PET-OMAD-S (machine-learned potential) gives GaAlAs2 (C222) (+3% biaxial strain in the (010) plane) a strain-induced change in total energy of 11.80 meV per atom and an average in-plane stress (tensile positive) of 2.681 GPa.

GFN1-xTB (tight binding) gives trigonal GaAl2As3 (P3m1) a B0 of 63 GPa.

PBEsol gives monoclinic Mn2SiTeO7 (Cm) a maximum site-projected spin moment of 3.648 μB.

PBE predicts that cubic InWO3 (Pm-3m) (relaxed from Pm-3m) (remark: doubtful) has an electronic density of states near the Fermi level (within about 0.4 eV) of 0.264 states/eV per atom.

r2SCAN gives orthorhombic Ag2InSn (Cmmm) ((010) biaxial strain, ε = +2%) a ⟨vF⟩ of 11.43 10⁵ m/s, a strain-induced change in total energy of 5.240 meV per atom and an average in-plane stress (tensile positive) of 1.902 GPa.

HSEsol predicts that ilmenite sodium niobium oxide has a calculated band-gap energy of 5.58 eV. Measurements on NaNbO3 (Pbcm) find a band gap of 3.48 eV.

PET-OMAD-S (machine-learned potential) predicts that orthorhombic rhodium monogermanide (+0.8% [100] uniaxial strain) has a strain-induced change in total energy of 0.416 meV per atom and a uniaxial stress (tension positive) of 1.222 GPa.

PBE predicts that orthorhombic Cu2InGaO4 (Pnnm) ((100) biaxial strain, ε∥ = +2%, ε⊥ = 0) has a calculated band-gap energy of 0.23 eV.